* L10 AgSbTe2: r²SCAN (remark: doubtful) DOS within ~0.2 eV of EF 0.361 states/eV per atom, Fermi velocity averaged over the Fermi surface 5.221 10⁵ m/s
* PdSe (F-43m, no. 216): SCAN (remark: doubtful: it includes the strain energy of another functional's geometry) enthalpy of formation -0.11 eV atom⁻¹